First-principles data

| compound | case | theory | remark | change in transition-state energy from the clean surface, with both energies relative to the gas [eV] |
|---|---|---|---|---|
| the reaction (CH3)2NNH2* → CH3N(CH2)NH2* + H* on Ru(0001) precovered with 1.3 hfac per nm² | 1.59 nm² cell, hfac: hexafluoroacetylacetonate | rev-vdW-DF2 | this method missed its lab check on clean surfaces' barriers; the clean surface's cell may differ in width | -0.67 |